compound	symmetry	system	functional	remark	surface energy per unit area [J m⁻²]
NaHf2NS2	P-3m1, #164	(01-11) face	DFT (r2SCAN)	-	0.95
vanadium dioxide	P4/nmm, #129	(212) face	DFT (r2SCAN)	perhaps lowered by a distortion	1.02
BiIn3Te2	I4/mmm, #139	(110) face	r2SCAN+rVV10	-	0.40
VMo7	P4/mmm, #123	(211) face	DFT (r2SCAN)	-	3.37
IrOsSbTeSeS	Pc, #7	(010) face	DFT (r2SCAN)	-	0.86
BaGa2Se3S	Ama2, #40	(110) face	DFT (r2SCAN)	-	0.27
Rh7Sn	Fm-3m, #225	(110) face	DFT (r2SCAN)	-	2.20
La6Rh5	Amm2	(102) surface	DFT (r2SCAN)	-	0.80
Ti2FePd	Fm-3m, #225	(211) face	DFT (r2SCAN)	-	2.02
Y4C5	Pbam, #55	(110) face	r2SCAN+rVV10	-	1.33
ScAuGe	F-43m, #216	(111) face	DFT (r2SCAN)	may be polar	1.42
Ti2MoBe	P4/mmm, #123	(103) face	DFT (r2SCAN)	-	2.32